We ran HSE06 (partly with r2SCAN force constants) + T-matrix and Boltzmann transport on Ge_Ga in zinc-blende gallium(III) antimonide [F-43m] (+1 charge state, 1 × 10²⁰ defects per cm³, excluding phonon scattering by free carriers) (remark: the same calculation in r2SCAN missed its lab check on dopants that give free carriers; the defect's scattering is probably a little low; the change in the bonds probably reaches beyond the atoms calculated) and found that its mean phonon-defect scattering rate (0.5 THz) is 0.0022 ns⁻¹, its mean phonon-defect scattering rate (1 THz) is 0.042 ns⁻¹, its mean phonon-defect scattering rate (1.5 THz) is 1.5 ns⁻¹, its mean phonon-defect scattering rate (2 THz) is 8.4 ns⁻¹ and its mean phonon-defect scattering rate (3 THz) is 1.4 ns⁻¹.
When the reaction SiICH3* → CH3* + SiI* on Si-terminated tetragonal WSi2(112) is calculated with optB88-vdW//rev-vdW-DF2 (remark: the same calculation in rev-vdW-DF2 missed its lab check; the surface itself rearranges; a much lower path may exist), the activation barrier from the adsorbed reactant is 1.36 eV.
When H atom loss from gaseous IrHF3 to form IrF3 is calculated with ωB97M-V//ωB97X-D3(BJ) (remark: not checked against measurements), the bond dissociation energy at 0 K is 2.46 eV.
We ran ωB97M-V//r2SCAN+rVV10 with a CCSD(T) cluster correction on the etch step (*Si)2SiF2 + HF(g) + HF(g) → (*Si)SiF3 + *SiH + HF(g) (HF breaking the Si-Si back bond, with a second HF as the proton's relay; once the site has reacted with 1 HF) on Si(111), with one H on each top Si atom (1.15 nm² cell) (remark: r2SCAN+rVV10 missed its lab check on barriers) and found that its activation barrier (from the adsorbed state) is 1.79 eV, its transition-state energy (relative to the separated reactants) is 1.17 eV and its reverse barrier (from the adsorbed products) is 2.65 eV.